Calculated properties

## monoclinic Sb₂Te₅ (C2/m, monoclinic), 2D sheet, number of layers: 3
MS-PBEl results
electron affinity: 4.40 eV

## monoclinic InGa₃Al₂P₆ (C2, monoclinic), (100) surface, 17.6 Å slab
r2SCAN results
electron affinity: 4.26 eV

## monoclinic RbTlCdSe₂ (C2/m, monoclinic), (010) surface, 8.8 Å slab
HSE06 results
electron affinity: 1.96 eV

## trigonal CaMg₅P₄ (P3̄m1, trigonal), (112̄0) surface, 6.3 Å slab
PBEsol results
electron affinity: 3.65 eV